DFT results

[ωB97M-V//ωB97X-D3(BJ)] AsF⁻ → F⁻ + As (gas phase) (remark: not checked against measurements): ΔE of dissociation at 0 K = 1.92 eV
[r2SCAN with HSE06 band edges] zinc-blende BN, nitrogen-site carbon, at the chemical-potential limit giving the lowest formation energy, Δμ(C) = 0 eV, Δμ(N) = -2.47 eV (elemental references) (remark: the defect may not keep this charge in a larger cell; not checked against measurements): ΔE_f(q = +1) with the Fermi energy at the VBM = 2.67 eV
[r2SCAN+rVV10] SiOCN (amorphous, 11 at% H, model formula Si40O40N18C10H14), one CO molecule, guest stationary in the most stable position of one cell, its centre 3.03 Å from the nearest atom of the empty glass, nearest guest–host pair O–H at 2.67 Å (remark: the glass is a bond-switching model; for the intact gas, which may also react with the glass): net charge of the molecule from Bader analysis = -0.01 e, guest molecule bond length = 1.136 angstrom, Δr_max of the host atoms = 0.06 angstrom, strain energy of the glass network = 0.00 eV
[r2SCAN on r2SCAN+rVV10 geometries] amorphous SiO2 with a surface OH density of 4.1 nm⁻², C atom (in C3H6O; bonded to 3 H and C; C-C 1.52 Å) of reacted acetone (inserted into a surface Si-O bond), θ = 0.69 nm⁻² (remark: one small patch, and a learned potential made the glass; the surface is metastable, as it has a lower form; other products may be lower): Bader charge on C in the ground state = 0.05 e, final-state Bader charge of C, including the core-hole charge = -1.09 e, increase in the adsorbate's Bader electron population with the core hole (an overestimate of the charge transfer) = 0.17
[optB88-vdW//rev-vdW-DF2] scission of surface-bound CHCC into surface-bound CH and C2 on Mo(321) (remark: not checked against measurements): surface reaction energy ΔE, each adsorbate in its own cell = -0.16 eV
[r2SCAN on HSE06 geometries] β-Si3N4, nitrogen-on-silicon antisite, charge 0, spin 1/2, about C1 symmetry, nucleus: Si with 4 N at 1.71 to 1.85 Å, 2.99 Å from the atom with the most spin (remark: the isotropic part lacks core polarization): Fermi-contact hyperfine coupling a for silicon-29 = -15.1 MHz, axial component b of the ²⁹Si hyperfine tensor (A∥ = a + 2b) = -1.82 MHz
[LC-ωPBE-D3(BJ)/SMD//B3LYP-D4] wet-etch reaction in which aqueous OH⁻ breaks the Ge-Ge bond of germanium modeled as a Ge(OH)3-GeH3 cluster, associative attack at 1 molar etchant, with 3 more water molecules included explicitly (remark: this method missed its lab check): Gibbs energy change ΔG for forming the prereaction complex from the separated reactants at 25 °C = 13.7 kJ mol⁻¹, free energy of the Ge–O bond-forming transition state TS1 relative to the isolated reactants at 25 °C = 40.5 kJ mol⁻¹, Gibbs free energy at 25 °C of adduct intermediate Int1 referenced to the infinitely separated reactants = 16.6 kJ mol⁻¹, free energy of the Ge–Ge cleavage transition state TS2 at 25 °C relative to the reactants at infinite separation = 83.4 kJ mol⁻¹, second-intermediate free energy referenced to the free reactants (bond broken, entering group bonded to the centre, 25 °C) = 75.9 kJ mol⁻¹, ΔG(TS3, H transfer) vs. separated reactants at 25 °C = 88.3 kJ mol⁻¹
[transition-state theory on rev-vdW-DF2//r2SCAN+rVV10] amorphous Si2N2O with 1.7 NH2, 3.4 OH and 3.4 NH per nm², reaction N-H* + Si2H6 → N-SiH3* + SiH4, 1.18 nm² cell, gas at 10 Pa (remark: this method missed its lab check on sticking probabilities; its edge-sharing tetrahedra may be unusually reactive; one patch of a glass that a learned potential made; the slab has a lower form; with estimated vibrations): log10 of net reaction events per site per second at 150 °C, disregarding competing reactions = -14.4, log10 of net reaction events per site per second at 250 °C, disregarding competing reactions = -11.5, log10 of net reaction events per site per second at 350 °C, disregarding competing reactions = -9.6, log10 of net reaction events per site per second at 450 °C, disregarding competing reactions = -8.1
[HSE] a-In-Ga-Zn-O (In:Ga:Zn = 3:1:2) containing an O_i defect (remark: a learned potential made the glass; not checked against measurements, and a related check on crystals missed): spread (1σ) of the 0/-2 defect transition level over sites = 0.16 eV, std. dev. among sites of the 0/-2 transition energy level w.r.t. the VBM = 0.16 eV
[HISS] substitutional Cl on the O site in amorphous In-Ga-O (In:Ga = 1:2), at the position of a host O atom formerly bound to Ga (1.86 Å), Ga (1.87 Å) and Ga (2.06 Å) (remark: a learned potential made the glass; not checked against measurements; one site in one model; includes a lasting rearrangement of the glass): (−/+) CTL below the CBM = -0.62 eV
[r2SCAN+rVV10] one Li atom on a substrate-free 1T-HfS2 single layer with an isolated S vacancy in the upper atomic plane of S, initial adsorption site, atom arriving from below: Bader partial charge of lithium = 0.91 e, Hirshfeld spin moment of Li = 0.00 Bohr magnetons, total spin moment of the cell = 1 Bohr magnetons, shortest Li-S distance = 2.38 angstrom
[ωB97M-V/SMD//B3LYP-D4] first transition state in the aqueous cleavage of the Si-O bond of Si(CH3)2(OH)-OSiH3 (a cluster model of a low-k organosilicate) by water, 3 further explicit waters, in pure water, associative path; at this point: Si-O forms and 2 H transfers: Wiberg bond index of the Si–O bond to the leaving group = 0.49, intrinsic atomic orbital (IAO) charge on the Si center = 1.66 e, charge of the departing O atom in the intrinsic atomic orbital basis = -1.05 e, forming-bond Si–O Wiberg index = 0.46
[transition-state theory on HSE06-D3(BJ)//r2SCAN+rVV10] OH-terminated amorphous TiO2 (4.1 OH nm⁻²), reaction O-H* + MoCl5 → O-MoCl4* + HCl at a full inhibitor layer of butylphosphonic acid (bound by BuPO3H2 + OH* → PC4H10O3* + H2O; 3.4 per nm²), less one molecule per cell,, 10 Pa gas pressure, 1.46 nm² cell (remark: not checked against measurements; from a constrained structure, not a true saddle; one patch of a glass that a learned potential made; the reference layer relaxed to a lower form; with estimated vibrations): log10 of net reaction events per site per second at 250 °C, disregarding competing reactions = -7.1, log10 of net reaction events per site per second at 400 °C, disregarding competing reactions = -5.9, log10 of net reaction events per site per second at 550 °C, disregarding competing reactions = -5.1
[HSE] polar o-phase ZrO2 (Pca2_1) doped with Al on 6.25% of cation sites, with 1.56% of the O sites vacant for charge compensation and a further 1.56% vacant uncompensated, mechanically free, single Zr30Al2O62 SQS, monodomain, long axis as 1, polarization as 3, sign of P taken from the fluorite reference (remark: not checked against measurements; uncertain, as one strain is very soft): piezoelectric strain constant d33 = -1.4 pm/V, piezoelectric strain constant d31 = -4.3 pm/V, piezoelectric strain constant d32 = -2.2 pm/V, piezoelectric strain constant d15 = -6.2 pm/V, piezoelectric strain constant d24 = 11.4 pm/V
[r2SCAN ΔSCF on r2SCAN+rVV10 geometries] clean MgO(100) surface, surface Mg atom (bonded to 4 O, and to 2 F of the adsorbate; 0.2 Å above the adsorbate-free surface's top heavy atom) beside reacted F2 (split into 2 × F (on Mg)), θ = 0.71 nm⁻² (remark: its lab check passed, but had no case like this; its calibration, in a metal, may not carry over; other products may be lower): Mg 2p3/2 BE (vs. E_vac of the adsorbate-free surface, one-point calibration to experiment) = 54.13 eV
[r2SCAN+rVV10] clean surface of InGaZnO4 in the amorphous phase, surface O atom (bonded to 2 Ga, and to Zn of the adsorbate; 0.4 Å below the adsorbate-free surface's top heavy atom) beside intact adsorbed ZnEt2, θ = 0.86 nm⁻² (remark: one small patch, and a learned potential made the glass; at best metastable, as a reacted form is lower): O-Ga bond length (min) = 1.87 angstrom, largest bond length d(O–Ga) = 1.88 angstrom, length of the O-Zn bond to the adsorbed species = 2.08 angstrom
[r²SCAN] CoSi in P213, off-center substitutional C at the Co site: relaxation volume in a 216-site supercell = 1.3 Å³, d_min(defect–Co) = 1.88 angstrom, off-center displacement of the C defect atom = 1.09 angstrom, Bader net charge of the carbon atom forming the defect = -2.06 e
[ωB97M-V//ωB97X-D3(BJ)] the gas-phase dissociation NEt3⁺ → CH3CH2N(CH2)CH2CH3 + CH3⁺, parent molecule: triethylamine (remark: not checked against measurements): ΔE of dissociation at 0 K = 5.75 eV
[RPBE//rev-vdW-DF2] elementary step SiC* → C* + Si* on CoAl(110) (Al/Co-terminated): activation energy from the adsorbed reactant = 0.41 eV
[LAK with a full core hole on r2SCAN geometries] amorphous indium gallium zinc oxide with an atomic ratio of In:Ga:Zn = 1:3:2, O atom (neighbours Ga at 1.86 Å (which has 4 O), Ga at 1.87 Å (4 O), Zn at 2.16 Å (4 O), Zn at 2.33 Å (4 O)), defect-free, quenched sample 2, rearranged to a lower-energy structure, broadened by 1 eV, energy axis aligned to the experimental ZnO peak (remark: not checked against measurements; a learned potential made the glass): σ_peak (O K-edge absorption, 1st of 3 peaks) = 1.23 Mb, O K-edge XAS intensity at the top of peak 2 of 3 (as a cross section) = 1.10 Mb, maximum cross-section of the 3rd of 3 peaks in the O K-edge absorption spectrum = 0.38 Mb
[scalar-relativistic r2SCAN] two-atom system of uncharged Ar and V in free space, lowest state found, a positive value means V is the positive end of the dipole: electric dipole moment at an internuclear distance of 0.5 Å = 2.05 D, electric dipole moment at an internuclear distance of 0.6 Å = 1.25 D, electric dipole moment at an internuclear distance of 0.7 Å = 1.60 D, electric dipole moment at an internuclear distance of 0.8 Å = 1.78 D, electric dipole moment at an internuclear distance of 0.9 Å = 1.45 D, electric dipole moment at an internuclear distance of 1 Å = 0.13 D
[HSE06 on r2SCAN geometries] InSb in F-43m, (111) coherent twin boundary, twinned by rotation, not reflection, boundary recurring every 34 Å (remark: not checked against measurements; the cell has little or no gap): calculated energy gap E_g of the pristine crystal (no fault) = 0.251 eV
[r²SCAN] alpha-Ge, manganese substitutional, total magnetic moment 3 μB for q = 0 and 4 μB for q = -1 (remark: may be a broken-symmetry spin state; depends on the cell's size; such values missed their lab check): Franck–Condon shift d_FC in charge state 0, from the geometry of charge state -1 = 0.03 eV, dimensionless Huang–Rhys coupling constant S for the defect relaxing in charge state 0 from its charge -1 geometry = 3.2, effective harmonic phonon energy of the q = 0 potential energy curve in the 0/-1 configuration coordinate diagram = 9 meV, Franck–Condon shift d_FC in charge state -1, from the geometry of charge state 0 = 0.03 eV, dimensionless Huang–Rhys coupling constant S for the defect relaxing in charge state -1 from its charge 0 geometry = 3.1, effective harmonic phonon energy of the q = -1 potential energy curve in the 0/-1 configuration coordinate diagram = 10 meV
[GGA-PBEsol] hexagonal MgB2: cell length a = 3.0636 angstrom, c-axis length = 3.4976 angstrom [experiment: a = 3.086, c = 3.522 Å (hexagonal)]